Computed values

We ran r²SCAN on a neutral O-site vacancy (V<sub>O</sub>) (site 3 of 8) in MgCd<sub>2</sub>Zn<sub>5</sub>O<sub>8</sub> in Pm, No. 6 (32-atom cell) and found that its average outward relaxation of the first-neighbor shell around the defect is -0.151 Å and its largest atomic shift in the host crystal is 0.297 Å. We ran r²SCAN+rVV10 on Pb2FeBiO6 in C2/m (remark: not the ground state) and found that its magnetization M is 0.30 μB/atom. We ran HSE on the (100) surface of AgNiO<sub>2</sub> (silver nickel oxide) in C2/m, No. 12 (5.2 Å film) and found that its magnetization M is 0.25 μB/atom. We ran r²SCAN-L on a neutral Ta-site vacancy (V<sub>Ta</sub>) (next to 6 Se) in TaWSe<sub>2</sub>Te<sub>2</sub> in P3m1, No. 156 (36-atom cell) (remark: doubtful: the cells may differ in a second way, such as a distortion that only some of them made, so their differences needn't come from the stated change) and found that its near-Fermi-level density of states (DOS, window half-width ≈ 0.4 eV) is 0.401 states/eV per atom. When SrReF6 in Fm-3m is calculated with GGA-PBEsol, the magnetization M is 0.38 μB/atom. When neutral antisite Ir on the Mo sublattice (Ir<sub>Mo</sub>) (next to 3 Ir, 10 Mo and 1 Pt) in Mo<sub>12</sub>Ir<sub>2</sub>PtAl in Pmm2, No. 25 (32-atom cell) is calculated with r²SCAN, the near-Fermi-level density of states (DOS, window half-width ≈ 0.4 eV) is 0.799 states/eV per atom. When the (001) surface of Ti<sub>3</sub>Ta<sub>2</sub>C<sub>4</sub> in C2/m, No. 12 (6.5 Å film) is calculated with r²SCAN, the theoretical energy band gap is 0.00 eV. We ran rVV10 on W substituting for Mo in ZrMo2VS8 in Imm2 (1 in 4) and found that its substitution energy E<sub>sub</sub> is 0.19 eV. When the (110) surface of Zr<sub>2</sub>Al<sub>3</sub> in P4/m, No. 83 (14.0 Å film) is calculated with HSE (remark: doubtful: it includes the strain energy of another functional's geometry), the surface energy is 2.26 J m-2. When SrH<sub>12</sub>O<sub>6</sub>Cl<sub>2</sub> in P321, No. 150 is calculated with GGA-PBEsol, the theoretical largest eigenvalue gap in the neighborhood of the Fermi level is 5.121 eV and the theoretical E<sub>gap</sub> (HOMO-LUMO) is 5.121 eV. When the (100) surface of NbRu3 in I4/mmm (5.8 Å film) is calculated with SOGGA, the near-Fermi-level density of states (DOS, window half-width ≈ 0.2 eV) is 1.411 states/eV per atom. We ran r²SCAN on the (100) surface of orthorhombic perovskite lanthanum yttriate (12.1 Å film) and found that its surface energy is 1.11 J m-2.